Simulation summary

* Mg(BrO3)2·H2O in P21/c: r2SCAN0 electronic permittivity 2.38, lowest optical vibration at Γ 37 cm⁻¹, highest vibration at Γ, with the longitudinal shift 3766 cm⁻¹
* scheelite-type MoPbO4: r2SCANh electronic permittivity 4.67, lowest optical vibration at Γ 59 cm⁻¹, highest vibration at Γ, with the longitudinal shift 913 cm⁻¹